## antimony cluster (n = 3) on a bare alpha-phase Al2O3(0001) substrate, lowest form found, unreacted with the surface
r²SCAN+rVV10 results
remark: this method missed its lab check; the flat form isn't level
−E_form per atom of the adsorbed cluster, relative to isolated adatoms (positive = stable): 1.28 eV
ΔE for detaching one adatom to infinite separation on the surface: 1.82 eV
average binding energy per atom of the supported cluster, free-atom reference (positive = bound): 2.38 eV